DFT results

Compound  Symmetry  Case  Theory  Remark  Result
Ti3Ta2NbRu6  Fmm2  -  r²SCAN+D3(BJ)  -  DOS near EF (about ±0.4 eV) 1.012 states/eV per atom
Pd₈Nb  -  (100)-oriented film, film thickness ~8 Å, {110}-oriented with respect to the parent cubic axes, Pt in place of the outermost Pd  DFT-PBEsol  -  average nearest-neighbor distance 2.674 Å; thickness d from the bottommost to the topmost atom 6.783 Å; nearest-neighbour distance from a substitution site to the rest of the slab 2.653 Å
IrPTe (001) surface  Pbca  18.3 Å thick layer  r²SCAN+SOC  -  theoretical energy gap 0.71 eV
Na5MoNO4  Cmcm  Ge substituting for N, 1 in 4  DFT (r2SCAN)  -  energy of substitution 3.22 eV
Sn₅Mg₂  P4/mbm  -  DFT-PBEsol  without LO-TO splitting  maximum zone-center phonon frequency (no LO-TO splitting) 205 1/cm
TaLaN₂O  Pmc2₁  substitutional P impurity at the N site (6-fold site), on 1 of 16 sublattice sites  DFT (r2SCAN)  -  unit-cell parameter a 4.056 Å; unit cell dimension b 5.774 Å; c lattice constant 5.908 Å; average distance from the dopant site to its 2 nearest neighbors 2.356 Å; per-atom volume change ΔV/V0 3.738 %
Ti₂Te (101) surface  I4/mmm  13.0 Å thick layer  DFT (r2SCAN)  -  surface energy σ 1.69 J m-2
PdTi₂Si₂  C2/m  substitutional As impurity at the Si site (next to 3 Pd, 1 Si and 5 Ti), on 1 of 12 sublattice sites  r²SCAN+SOC  -  DOS near EF (about ±0.4 eV) 0.575 states/eV per atom
Y2RuNi3P4  P-4m2  neutral P interstitial, 30-atom cell, from the pure elements  SOGGA11  doubtful: it includes the strain energy of another functional's geometry  defect formation enthalpy ΔHf 3.68 eV
rutile-type CaCl₂  -  substitutional Y impurity at the Ca site, on 1 of 8 sublattice sites  rMS-RPBEl  doubtful: it includes the strain energy of another functional's geometry  energy of substitution 2.04 eV
NiSe  R-3m  Sb substituting for Ni, 1 in 14  r²SCAN+D3(BJ)  -  energy of substitution 1.41 eV
ordered NbW₀.₅Mo₀.₅C₂ (112̄0) surface  P3m1  7.4 Å thick layer  r²SCAN+SOC  -  DOS near EF (about ±0.2 eV) 0.519 states/eV per atom